First-principles data

- unsupported (0001) film of hexagonal (P-3m1) La2O3, 6 cation layers thick, p(2×2), bare surfaces, 1 Al_La per 53 Å² cell in the top cation layer, hkl on a = 3.9, b = 3.9, c = 6.1 Å: r²SCAN on r²SCAN+rVV10 geometries (remark: the same calculation in r2SCAN+rVV10 missed its lab check; includes a lasting rearrangement of the host) segregation energy E_seg relative to the slab centre (negative = favourable) -0.341 eV per Al
- unsupported 6-cation-layer (100) slab cleaved from ferroelectric o-HfO2 (Pca21), polar along c, 1×2 lateral cell, bare faces, Al–F co-doping (1 Al for Hf, 1 F for O) per 51 Å², at the first subsurface cation layer: r²SCAN on r²SCAN+rVV10 geometries (remark: the same calculation in r2SCAN+rVV10 missed its lab check; includes a lasting rearrangement of the host; the doped film is only metastable with the dopants in the middle; includes a rearrangement of a face with the dopants in the middle) segregation energy E_seg relative to the slab centre (negative = favourable) -0.472 eV per Al